Simulation summary

Formula  Space group  Method  Tc obtained from the isotropic Eliashberg equations with the r²SCAN functional [K]  measured
Ra2Pt2Ag  Immm  isotropic Eliashberg theory in r²SCAN  0.0  -
Pd6BH3  P31m  isotropic Eliashberg theory in r²SCAN  0.0  -
Mo3Re2Tc3  R32  isotropic Eliashberg theory in r²SCAN  14.5  -
Li4IrN2  P63/mmc  isotropic Eliashberg theory in r²SCAN  0.0  -
Sc2Os3Al  P63/mmc  isotropic Eliashberg theory in r²SCAN  7.8  -
Pr4TmPb3Ge  Cmc21  isotropic Eliashberg theory in r²SCAN  0.2  -
Ti2Cu2Be15  R-3m  isotropic Eliashberg theory in r²SCAN  0.0  -
HfB  Cmcm  isotropic Eliashberg theory in r²SCAN  0.2  HfB (phase not stated): superconducting temperature 3.1 K
Mg2AgB3  Cmcm  isotropic Eliashberg theory in r²SCAN  0.6  -
Tm3Pt4  R-3  isotropic Eliashberg theory in r²SCAN  0.0  -
HoAu  Cmcm  isotropic Eliashberg theory in r²SCAN  0.1  -
NiAs-type PtPb  -  isotropic Eliashberg theory in r²SCAN  2.5  -
Hf3TiNbN5  Cm  isotropic Eliashberg theory in r²SCAN  10.1  -
SrAlSn  P63mc  isotropic Eliashberg theory in r²SCAN  2.4  -
Cu7Ge2  P-62m  isotropic Eliashberg theory in r²SCAN  0.0  -
ThPt  Cmcm  isotropic Eliashberg theory in r²SCAN  0.0  superconducting temperature 0.44 K (B_f)